Calculated properties

O4Pb3Zn (space group #25); rVV10 (remark: without LO-TO splitting); top optical phonon 466 cm-1
AgAuInNi (space group #119); DFT-PBEsol; density of states within about 0.2 eV of the Fermi level 0.478 states/eV per atom; mean Fermi velocity 6.853 10⁵ m/s; shear modulus (Hill average) 31.03 GPa; Young's modulus (Hill average) 86.76 GPa; elastic constant C11 158.7 GPa; elastic constant C12 128.7 GPa
CGaHf2 (space group #166), -0.75% uniaxial strain along [11-20]; DFT-PBEsol; theoretical band gap 0.00 eV
Mo3Ta4W2 (space group #164); EAM (force field); lowest optical phonon at the zone centre (negative if imaginary) 85.40 cm⁻¹
AlB2-type B2Ti, -2.25% uniaxial strain along [11-20], other dimensions held; PBEsol+DMFT; theoretical band gap 0.00 eV; vs expt.: unstrained B2Ti (P6/mmm): band gap = 0 eV (a metal, no gap)
CaGa2LaSi2 (space group #164); DFT-r2SCAN; volume 22.1 Å³/atom
ScY2Zn (space group #123); PET-MAD-S 1.6 (machine-learned potential); volume 26.0 Å³/atom
AgO5PZr (space group #15); HLE16; mean electronic relative permittivity 3.393; long-wavelength refractive index (mean over directions) 1.842
AlN2Ti7 (space group #225); DFT-PBEsol; density of states within about 0.2 eV of the Fermi level 0.994 states/eV per atom; shear modulus (Hill average) 82.62 GPa; Young's modulus (Hill average) 214.0 GPa; elastic constant C11 284.8 GPa; elastic constant C12 118.4 GPa; elastic constant C44 82.26 GPa
Cd2SnSiP4 (space group I-4); DFT (LDA); theoretical band gap 0.96 eV
LiNiH3 (space group Pm-3m); DFT-HSE06; density of states within about 0.2 eV of the Fermi level 0.112 states/eV per atom; shear modulus (Hill average) 64.36 GPa; Young's modulus (Hill average) 158.5 GPa; elastic constant C11 222.1 GPa; elastic constant C12 36.18 GPa; elastic constant C44 50.13 GPa
NaS2Sc (space group #160); DFT-r2SCAN; mean electron mass 0.89 m_e
ZnRhF6 (space group R-3), +1.6% biaxial strain in the (0001) plane; DFT-PBEsol; lowest optical phonon at the zone centre (negative if imaginary) 119.9 cm⁻¹
As2InP2Sb3 (space group #8), on the lattice of InGa3P2As2; GAM; theoretical band gap 0.00 eV
alpha-O2Pt (space group #186); PET-OMat-S+D3(BJ) (machine-learned potential); mean lattice thermal conductivity at 300 K 292.4 W/(m K); lattice thermal conductivity across the c axis at 300 K 436.8 W/(m K); lattice thermal conductivity along the c axis at 300 K 3.650 W/(m K); mean lattice thermal conductivity at 300 K with a single isotope of each element 317.0 W/(m K)
O5SSrTa2 (space group #8); DFT-PBEsol; shear modulus (Hill average) 36.95 GPa; Young's modulus (Hill average) 96.36 GPa; highest zone-centre vibration of the computed cell 731.1 cm⁻¹; Poisson's ratio (Hill average) 0.304; longitudinal speed of sound in a polycrystal 4.445 km/s; transverse speed of sound in a polycrystal 2.360 km/s
NbW (space group #67); PET-OMat-S (machine-learned potential); energy of formation -0.03 eV/atom
S2TeY2 (space group #164); DFT (LDA); volume 24.8 Å³/atom
rock-salt CNb, +0.75% uniaxial strain along [111]; DFT-PBEsol (remark: without LO-TO splitting); top optical phonon 538 cm-1; vs expt.: unstrained CNb (Fm-3m): zone-centre TO phonon = 17 THz, or 567 cm⁻¹ (zone-centre optical mode, TO and LO not distinguished)
CaRuS6Sr2 (space group #87); SevenNet-0 (machine-learned potential); elastic constant C44 16.92 GPa; Poisson's ratio (Hill average) 0.381; longitudinal speed of sound in a polycrystal 4.685 km/s; transverse speed of sound in a polycrystal 2.055 km/s; elastic Debye temperature 244.2 K
SiW (space group #198); PET-OMAD-S (machine-learned potential); volume 14.3 Å³/atom
Au2GePdSr (space group #44); DFT-PBEsol; density of states within about 0.2 eV of the Fermi level 0.425 states/eV per atom; shear modulus (Hill average) 24.57 GPa; Young's modulus (Hill average) 67.71 GPa; Drude plasma energy (mean over directions) 4.816 eV; resistivity times mean free path, ρλ (mean over directions) 15.18 10⁻¹⁶ Ω m²; Poisson's ratio (Hill average) 0.378
AlGaPoTe4 (space group #82); SCAN+rVV10; energy of formation -0.28 eV/atom
Cu4LiZr (space group #216); PET-MAD-S 1.6 (machine-learned potential) (remark: without LO-TO splitting); top optical phonon 357 cm-1